Calculated properties

1. clean (110) surface of tungsten, one impact of a neutral 50 eV Ar atom, normal incidence, aimed 0.1 Å from the center of the widest gap in the top layer, impact parameters 1.57 and 1.73 Å to two top-layer W atoms, slab temperature 0 K, depth measured from the topmost host atom (negative above it): r2SCAN molecular dynamics (remark: one trajectory, not a mean) gain in potential energy (at 141.6 fs) 30.19 eV, gain in potential energy (at 183.2 fs) 24.20 eV, gain in potential energy (at 602.8 fs) 11.13 eV
2. bare Mo(110), one impact of a neutral 25 eV Xe atom, incident along the normal, on a line that passes 0.87 Å from Mo at the top and 0.84 Å from Mo 2.1 Å below the top, slab at 0 K, depths below the host's highest atom, negative above it: r2SCAN molecular dynamics (remark: one trajectory, not a mean) gain in potential energy (at 60.9 fs) 8.43 eV, gain in potential energy (at 104.4 fs) 14.26 eV, gain in potential energy (at 187.6 fs) 14.19 eV, gain in potential energy (at 271.6 fs) 7.44 eV, gain in potential energy (at 349.6 fs) 6.71 eV, gain in potential energy (at 421.6 fs) 6.34 eV
3. fluorinated monoclinic HfO2(-111) at a coverage of 18.3 F nm⁻², one impact of a neutral 25 eV Ar atom, normal incidence, trajectory passing 1.88 Å from a F atom 1.8 Å above the top and 1.18 Å from a F atom 1.2 Å above the top, slab at 0 K, depth measured down from the host's highest atom, negative above it: r2SCAN molecular dynamics (remark: the total energy wasn't well conserved; one trajectory, not a mean) gain in potential energy (at 37.9 fs) 8.58 eV, gain in potential energy (at 71.5 fs) 14.84 eV, gain in potential energy (at 130.7 fs) 15.25 eV, gain in potential energy (at 157.1 fs) 14.19 eV, gain in potential energy (at 184.1 fs) 13.99 eV, gain in potential energy (at 237.9 fs) 11.31 eV
4. Si0.5Ge0.5(100) (2×1), H-capped on every dimer atom, with 13.1 nm⁻² of extra O added, recoil ejection of SiO from the surface, outward-normal kick to the whole SiO group incl. shared ligands, 3 Si-O and 1 O-Si bonds to the surface, Si 4.83 Å below the highest atom, 1.22 nm² cell, 0 K, single trajectory at 22.4 eV recoil: r2SCAN molecular dynamics gain in potential energy (at 224.56 fs) 15.32 eV